First-principles data

Formula, Symmetry, System, Method, Remark, Result
LaAgZn2, Pnma, "(100) surface, 10.5 Å film", BEEF-vdW, doubtful: it includes the strain energy of another functional's geometry, surface energy 0.95 J/m2
TaVMo2O11, "R3m, no. 160", "2D sheet, 1 layer", SevenNet-0+D3(BJ) (machine-learned potential), -, cleavage energy 0.46 J/m2
GeSi2, "Pmna, no. 53", "boron at the silicon position (next to 4 Si), 1 in 16", DFT-HSE06, doubtful: it includes the strain energy of another functional's geometry, substitution energy 1.09 eV
ScAuGa, "P31m, no. 157", "lithium at the gold position (next to 6 Ga and 3 Sc), 1 in 9", DFT-r2SCAN, -, density of states within about 0.4 eV of the Fermi level 0.364 states/eV per atom